We ran HSE06@PBE on MgZn4CdO6 in P3m1 and found that its calculated band gap is 1.88 eV.